When the (100) surface of AlGaAs2 (P-4m2) (10.2 Å film) is calculated with PBE, the average distance from each atom to its closest neighbor is 2.473 Å, the film thickness (nucleus to nucleus) is 8.612 Å and the min. internuclear distance is 2.443 Å.